V_O near the m-HfO$_2$(001)/a-SiO$_2$ interface, 3.5 Å into the monoclinic HfO2 from interface 2, at a site bonded to 3 Hf
functional: HSE06
remark: one site in one model; this method missed its lab check; includes rebonding
vertical level above valence band of monoclinic HfO2 (charge 0 to -1): 6.03 eV
relaxation energy after the vertical transition (charge 0 to -1): 0.66 eV
vertical level above valence band of monoclinic HfO2 (charge -1 to 0): 4.39 eV
relaxation energy after the vertical transition (charge -1 to 0): 0.98 eV
mass-weighted displacement ΔQ between the charge states (0/-1): 5.4 amu^½ Å